Simulation summary

## BiInO<sub>8</sub>Ta<sub>2</sub> (space group P-1)
DFT (r2SCAN) results
square root of the a-axis mean-square displacement of Bi at 298 K: 0.080 angstrom
root mean square displacement (RMSD) of Bi along the crystallographic b axis at 298 K: 0.082 angstrom
root-mean-square displacement of bismuth along the c axis at 298 K: 0.092 angstrom
square root of the a-axis mean-square displacement of In at 298 K: 0.063 angstrom
root mean square displacement (RMSD) of In along the crystallographic b axis at 298 K: 0.074 angstrom
root-mean-square displacement of indium along the c axis at 298 K: 0.069 angstrom

## Ti2Ag (space group I4/mmm)
DFT (r2SCAN) results
root-mean-square displacement of titanium along the c axis at 298 K: 0.077 angstrom
root-mean-square displacement of titanium perpendicular to the c axis at 298 K: 0.072 angstrom
root-mean-square displacement of silver along the c axis at 298 K: 0.099 angstrom
root-mean-square displacement of silver perpendicular to the c axis at 298 K: 0.084 angstrom

## palladous nitrate (space group P2<sub>1</sub>/c)
r2SCAN+rVV10 results
square root of the a-axis mean-square displacement of Pd at 298 K: 0.125 angstrom
root mean square displacement (RMSD) of Pd along the crystallographic b axis at 298 K: 0.108 angstrom
root-mean-square displacement of palladium along the c axis at 298 K: 0.092 angstrom
square root of the a-axis mean-square displacement of N at 298 K: 0.125 angstrom
root mean square displacement (RMSD) of N along the crystallographic b axis at 298 K: 0.115 angstrom
root-mean-square displacement of nitrogen along the c axis at 298 K: 0.100 angstrom

## Gd<sub>3</sub>MoO<sub>7</sub> (space group P2<sub>1</sub>2<sub>1</sub>2<sub>1</sub>)
r2SCAN+U results
square root of the a-axis mean-square displacement of Gd at 298 K: 0.076 angstrom
root mean square displacement (RMSD) of Gd along the crystallographic b axis at 298 K: 0.067 angstrom
root-mean-square displacement of gadolinium along the c axis at 298 K: 0.066 angstrom
square root of the a-axis mean-square displacement of Mo at 298 K: 0.065 angstrom
root mean square displacement (RMSD) of Mo along the crystallographic b axis at 298 K: 0.053 angstrom
root-mean-square displacement of molybdenum along the c axis at 298 K: 0.057 angstrom